With r²SCAN, we obtain for SnPdAg2 [Pmmn] a density of states within about 0.2 eV of the Fermi level of 0.347 states/eV per atom.

With r²SCAN, we obtain for bcc niobium a density of states within about 0.2 eV of the Fermi level of 1.465 states/eV per atom and a mean Fermi velocity of 5.802 10⁵ m/s.

With GGA-PBE, we obtain for a L12 PtFe3(111) slab (6.4 Å thick) a density of states within about 0.2 eV of the Fermi level of 1.217 states/eV per atom, a spin polarisation near the Fermi level of -71.57 % and a largest spin moment on one atom of 2.923 μB.

Calculations on LiMg2Sn [Cm] with GGA-PBEsol yield a density of states within about 0.2 eV of the Fermi level of 0.307 states/eV per atom and a mean Fermi velocity of 9.755 10⁵ m/s.

With LDA, we obtain for SnTaTe4 [P2/m] a density of states within about 0.2 eV of the Fermi level of 0.483 states/eV per atom.

Calculations on a NiMo(110) slab [P4/mmm] (5.5 Å thick) with GGA-PBE yield a density of states within about 0.2 eV of the Fermi level of 1.232 states/eV per atom.

Calculations on Mo [Im-3m] with LDA yield a density of states within about 0.2 eV of the Fermi level of 0.621 states/eV per atom and a mean Fermi velocity of 8.178 10⁵ m/s.

Calculations on a CsCl-type iron rhodium(110) slab (8.5 Å thick) with GGA-PBE yield a density of states within about 0.2 eV of the Fermi level of 0.862 states/eV per atom, a spin polarisation near the Fermi level of -62.76 % and a largest spin moment on one atom of 3.212 μB.

With r²SCAN, we obtain for ordered Hf0.25Ti0.75N [C2/m] a density of states within about 0.2 eV of the Fermi level of 0.393 states/eV per atom.

With r²SCAN+D3(BJ), we obtain for a β-lithium aluminide(110) slab (15.7 Å thick) (remark: doubtful) a density of states within about 0.2 eV of the Fermi level of 0.172 states/eV per atom.

With GGA-PBE, we obtain for a (010) slab of zirconium monosilicide (ZrSi) (thickness: approx. 10 Å) (remark: doubtful) a density of states within about 0.2 eV of the Fermi level of 0.378 states/eV per atom.

Calculations on a V3B2(100) slab [P4/mbm] (8.6 Å thick) with LDA yield a density of states within about 0.2 eV of the Fermi level of 0.711 states/eV per atom.

With revPBE, we obtain for the (10-10) surface of Ta2VC3 [P-3m1] (8.1 Å film) a density of states within about 0.2 eV of the Fermi level of 0.402 states/eV per atom.

With GGA-PBE, we obtain for the (0001) surface of Hf3Sb [P63/mmc] (5.2 Å film) a density of states within about 0.2 eV of the Fermi level of 1.121 states/eV per atom.

Calculations on a cubic zirconium carbide(001) slab (4.7 Å thick) with GGA-PBE (remark: doubtful) yield a density of states within about 0.2 eV of the Fermi level of 0.108 states/eV per atom.

Calculations on the (11-20) surface of NbVCO [R3m] (7.6 Å film) with r²SCAN yield a density of states within about 0.2 eV of the Fermi level of 0.628 states/eV per atom.

Calculations on the (110) surface of MnCoPd2 [Pmmm] (4.4 Å film) with GGA-PBE yield a density of states within about 0.2 eV of the Fermi level of 1.078 states/eV per atom, a spin polarisation near the Fermi level of -63.36 % and a largest spin moment on one atom of 3.975 μB.

With GGA-PBE, we obtain for a W4Ti(0001) slab [R-3m] (9.2 Å thick) a density of states within about 0.2 eV of the Fermi level of 0.805 states/eV per atom.

Calculations on a Co2KSbAs(100) slab [I4mm] (7.6 Å thick) with GGA-PBEsol yield a density of states within about 0.2 eV of the Fermi level of 0.690 states/eV per atom.

Calculations on FeB-type hafnium monosilicide [Pnma] with GGA-PBE yield a density of states within about 0.2 eV of the Fermi level of 0.215 states/eV per atom.

Calculations on a CoTa2(101) slab [I4/mcm] (7.7 Å thick) with GGA-PBE yield a density of states within about 0.2 eV of the Fermi level of 1.150 states/eV per atom.

With GGA-PBEsol, we obtain for a CuAl(11-20) slab [P-6m2] (6.9 Å thick) a density of states within about 0.2 eV of the Fermi level of 0.353 states/eV per atom.

Calculations on an isolated sheet of Nb3HfS8 [P-3m1] (1 layer thick) with GGA-PBE yield a density of states within about 0.2 eV of the Fermi level of 0.419 states/eV per atom.

Calculations on a (10-10) slab of SnAuLi (thickness of about 8 Å, with substitution of the outermost Sn by Sb) with GGA-PBE yield a density of states within about 0.2 eV of the Fermi level of 0.265 states/eV per atom.